First-principles data

Q: What does ωB97M-V/SMD//B3LYP-D4 with no outer waters give for aqueous [ReO3(H3SiO4)(H2O)2] (distorted octahedral, singlet, ligand bound by 1 O, protonated at O ×3; ligand, in any protonation state: silicate)?
A: The intrinsic atomic orbital charge on Re is 2.21 e, the intrinsic atomic orbital charge on the H3SiO4 ligand is -0.47 e, the mean intrinsic atomic orbital charge per oxo ligand is -0.66 e, the mean intrinsic atomic orbital charge per water ligand is 0.12 e and the intrinsic atomic orbital charge on the most positive H is 0.438 e.